Simulation summary

Q: What does r²SCAN-D4//ωB97X-D3(BJ) give for the gas-phase abstraction Ru(CH2CHCHCH2)(PhEt) + F → Ru(cyclo[C(CHCH3)CHCHCHCHCH])(CH2CHCHCH2) + HF (PhEt: ethylbenzene) (remark: the same calculation in ωB97M-V missed its lab check on activation energies)?
A: The Δ‡H at 298 K (doublet PES, referenced to separated reactants) is -205.2 kJ/mol.

Task: estimate the r²SCAN on HSE06 geometries result for the N_As–S_As pair in zinc-blende gallium arsenide (charge 0, spin 1/2, about Cs symmetry, nucleus: Ga with 1 N at 2.05 Å and 3 As at 2.48 to 2.51 Å, 3.38 Å from the atom with the most spin) (remark: this charge is never the stable one; probably depends on the cell's size; the isotropic part lacks core polarization; in a test radical the isotropic part was over 25% off the all-electron value).
Answer: A_iso(⁶⁹Ga) 319 MHz and axial hyperfine coupling constant b of ⁶⁹Ga (with A∥ = a + 2b) 5.85 MHz

Q: What does transition-state theory on HSE06-D3(BJ)//r²SCAN+rVV10 give for the reaction In(CH3)2* → InCH3* + CH3* (decomposition of an adsorbed fragment; the group's CH3 moves to a surface Ge atom that is three or more bonds from its site, and its In atom bonds to a surface Ge atom that is two bonds from its site) at the two atoms of one dimer (Ge-In(CH3)2 and Ge-CH3) on otherwise clean Ge(001)-2×1 (2.56 nm² cell) (remark: r2SCAN+rVV10 missed its lab check on barriers; the reference surface relaxed to a lower form)?
A: The log10(k/s⁻¹) at 300 °C is 6.7, the log10(k/s⁻¹) at 400 °C is 7.4 and the log10(k/s⁻¹) at 500 °C is 8.0.

Task: estimate the harmonic transition-state theory on r²SCAN+rVV10//rev-vdW-DF2 result for the elementary step O3* ⟶ O2* + O* on a Ru(10-15) surface precovered with 4-isopropyltoluene at 0.6 nm⁻² (1.69 nm² cell, cymene: p-cymene) (remark: the same calculation in rev-vdW-DF2 missed its lab check on clean surfaces' barriers; an adsorbed state may be short-lived; it may split as it lands; the search may have missed a lower arrangement of the layer; no saddle, as the path falls straight to the products; may be too fast, as any rise to the separated fragments isn't counted; a reactant or product has no intact minimum).
Answer: lg(k_rev/s⁻¹) at 300 °C, site-normalised, unit coverages -20.5

Q: What does RPBE on rescaled rev-vdW-DF2 geometries give for interstitial silicon just below the rhodium (110) surface (1.6 Si nm⁻², minimum-energy site for 2.15 Å ≤ depth ≤ 4.3 Å) (remark: the same calculation in rev-vdW-DF2 missed its lab check on pure metals; metastable, as a structure with a displaced host atom lies over 1 eV lower)?
A: The absorption energy (Si taken from solid Si, negative if exothermic) is 1.46 eV and the energy relative to the adsorbed state Si* is 3.25 eV.

Q: What does ωB97M-V/SMD//B3LYP-D4 give for Si–Cl bond scission by HF2⁻(aq) in the Si(SiH3)3–Cl cluster representing a halogen-etched Si surface (1 additional explicit water molecule(s), etchant 1 mol/L, associative pathway) (remark: this method missed its lab check; with so few waters the barrier may be far off)?
A: The Gibbs free energy barrier at 25 °C (largest rise from the reactants or any preceding minimum) is 15.2 kJ/mol and the log10(k_Eyring/s⁻¹) per bond at 25 °C with 1 mol/L etchant is 10.1.

Task: estimate the r²SCAN with half a core hole result for an O atom (of a hydroxyl; neighbours Ga at 2.08 Å (which has 5 O), Ga at 2.10 Å (5 O), Ga at 2.14 Å (5 O); H at 0.970 Å; 0.97 Å from the defect) at interstitial H (charge +1; as a hydroxyl; nearest metals Ga at 2.5 Å, Ga at 2.5 Å, Zn at 2.5 Å, Zn at 2.5 Å and Ga at 2.6 Å) in a-GaZnO (Ga:Zn = 5:1) (1 eV smearing, energy calibration from the experimental ZnO peak position) (remark: not checked against measurements; a learned potential made the glass; includes a lasting rearrangement of the glass).
Answer: σ_peak (O K-edge absorption, 1st of 3 peaks) 1.38 Mb, O K-edge XAS peak cross-section (peak 2 of 3) 0.94 Mb and σ_abs at the 3rd of 3 O K-edge peaks 0.65 Mb

Q: What does HSE06 hybrid DFT give for Ir_Si in β-silicon nitride (No. 176) (charge 0, spin 1/2, about Cs symmetry, nucleus: Si with 4 N at 1.71 to 1.72 Å, 3.14 Å from the atom with the most spin)?
A: The Voronoi atomic spin population ρ is 0.007 electrons, the local s-channel spin population (PAW-sphere projection) is 0.001 electrons, the p-projected spin magnetization within the atom's PAW sphere is 0.003 electrons and the d-projected spin magnetization within the atom's PAW sphere is 0.002 electrons.

Q: What does r²SCAN+rVV10 give for the reaction N2H4 → NHNH2* + H* (dissociative adsorption) on pristine amorphous InGaZnO4 (1.16 nm² supercell) (remark: one patch of a glass that a learned potential made)?
A: The zero-point energy correction to the activation barrier from the adsorbed state is -0.16 eV, the ZPE correction to the TS energy (relative to separated reactants) is -0.05 eV, the change in zero-point energy upon adsorption, before any reaction is 0.11 eV and the ZPVE correction to the reaction energy from separated reactants to the product is 0.04 eV.

Q: What does r2SCAN meta-GGA give for the Si_Ga–O_i pair in β-gallium oxide (No. 12) (charge -1, at a 4-fold site of Ga, C1 symmetry, local vibrational mode: the highest of 3) (remark: its lab check passed, but had no case like this; the structure may be metastable in r2SCAN)?
A: The ²⁸Si→³⁰Si isotope shift of the harmonic frequency for the defect's Si atom is -1.9 cm-1, the isotopic shift in harmonic frequency when the defect's ¹⁶O is replaced by ¹⁸O is -12.4 cm-1 and the ¹⁶O → ¹⁸O isotope shift of the harmonic frequency for an O atom 1.71 Å from the defect Si atom is -24.9 cm-1.

Q: What does HSE06 on r²SCAN+rVV10 geometries give for wurtzite AlN with 16.7% Ca and 16.7% Hf on the cation sublattice ((0001) film, +3% biaxial strain, one Al32Ca8Hf8N48 SQS, lowest-barrier unconstrained switching path found, 48 f.u.) (remark: not checked against measurements)?
A: The ferroelectric switching energy barrier is 35.8 meV per formula unit.

Q: What does HSE06 hybrid DFT give for the Nb_Hf–Si_Hf pair in baddeleyite-type hafnium oxide (charge -2, spin 1/2, about C1 symmetry, nucleus: Hf with 7 O at 2.04 to 2.23 Å, 5.21 Å from the atom with the most spin) (remark: hardly checked against measurements for such a metal; may be spin-contaminated; the isotropic part lacks core polarization)?
A: The smallest-magnitude principal value of the ¹⁷⁷Hf hyperfine tensor is -13.5 MHz, the ¹⁷⁷Hf HFC principal value A_ii (second largest in magnitude) is -14.0 MHz and the ¹⁷⁷Hf HFC principal value A_ii (greatest in magnitude) is -16.6 MHz.